crystal, space group, case, theory, remark, result
orthorhombic nickel monosilicide, Pnma, "Nb randomly substituted for Ni, 6.2 defects per 100 lattice sites, i.e. 12% of the Ni sublattice", r2SCAN on PBEsol geometries, "a cell changed shape, which a film might not allow; not fully relaxed", density of states at the Fermi level 0.34 states/(eV atom)
"AlN(10-10), with one NH2 on each top Al and one H on each top N", -, "etch step *NH + HCl(g) → Cl (held as an anion, near the surface but with no covalent bond to it) + *NH-H (HCl splitting its H-Cl bond), 0.93 nm² cell", r2SCAN+rVV10, not checked against measurements; other bonds change too, energy of reaction (infinitely separated reactants to product) -1.53 eV
hexagonal zirconium, P63/mmc, fully relaxed (0001)[1-100] shear deformation, r²SCAN, -, relative volume change at 17.5% shear strain -0.9 %; relative volume change at 19.2% shear strain -1.1 %; relative volume change at 21% shear strain -1.2 %
gas-phase reaction BHCl2 + BH3 ⟶ 2 BH2Cl, -, -, r2SCAN-D4//ωB97X-D3(BJ), not checked against measurements, ΔH_rxn at 298 K -8.9 kJ/mol
amorphous SiO2 with a monoclinic HfO2(001) overlayer, -, Si atom (bonded to 3 O at 1.66 to 1.71 Å and 1 Hf at 3.08 Å; 1.3 Å from the defect's centre; 0.7 Å into the amorphous SiO2 from the interface) at an O vacancy (charge 0; 0.6 Å into the amorphous SiO2 from the interface) in a stack, HSE06, one small model of the interface, IAO atomic charge of silicon in the electronic ground state 0.97 e
clean (0001) surface of Re, -, "reaction SiH4 → SiH3* + H* (dissociative adsorption), lateral cell area of 1.05 nm²", RPBE//r2SCAN+rVV10, not checked against measurements, "reactant adsorption energy (negative if bound) -1.93 eV; E_rxn (product vs. separated reactants) -2.14 eV; best-site reaction energy, separated reactants to product (best of the sites found) -2.18 eV"
OH⁻-induced splitting of SiF3-OSiH3 (SiO2 model cluster) at its Si–O bond under aqueous conditions, -, "4 additional explicit water molecules, 1 M etchant, associative mechanism", ωB97M-V/C-PCM//B3LYP-D4, this method missed its lab check, "Gibbs energy at 25 °C of the fifth transition state, in which the silicon–oxygen bond breaks, measured from the separate reactants -31.4 kJ/mol; G_rel of the product complex (25 °C, reference: infinitely separated reactants) -69.9 kJ/mol"
gas-phase oxidative-addition pathway from CoCl2 + N2H4 to Co(NH2)2Cl2, -, -, PBE0-D3(BJ) on a saddle from the learned potential OrbMol-v2, not checked against measurements; DFT didn't confirm this saddle, "transition-state electronic energy relative to the separated reactants (quartet path, step 2 of 2) 76.5 kJ/mol; transition-state electronic energy relative to the separated reactants (sextet path) 358.1 kJ/mol"